DFT results

Compound & Space group & System & Method & Remark & Result \\
\hline
tetragonal ordered Ga$_{0.5}$Al$_{0.5}$Sb & No. 115 & interstitial silver, alloy with ordered site occupancies & DD-RSH-CAM & a lower state may be missing; a further charge may be stable; this method missed its lab check & highest stable charge state 1 e \\
rock-salt lead selenide & No. 225 & interstitial silicon & HSE06 & a further charge may be stable; a lower state may be missing; this method missed its lab check & highest stable charge state 4 e; lowest stable defect charge state 0.00 e \\
rhombohedral bismuth telluride & - & bismuth-site lead & HSE06 & this method missed its lab check & highest stable charge state 0.00 e; lowest stable defect charge state -1 e \\
cubic ordered Mg$_{0.75}$Cd$_{0.25}$Te & No. 215 & interstitial nitrogen, alloy with ordered site occupancies & HSE06 & a lower state may be missing; a charge may not be stable; this method missed its lab check & highest stable charge state 2 e; lowest stable defect charge state -3 e \\